Calculated properties

Crystal, Symmetry, Case, Method, Result
A15 wolfram, -, -0.5% [110] uniaxial strain, MACE-MPA-0 (machine-learned potential), strain energy 0.221 meV per atom; uniaxial tensile stress (negative in compression) -0.878 GPa
Mg3ZnO4, Imm2, -, r²SCAN, unit-cell parameter a 3.475 angstrom; cell length b 8.460 angstrom; unit cell dimension c 6.009 angstrom; calculated density 3.803 g/cc; mean NN distance 2.002 angstrom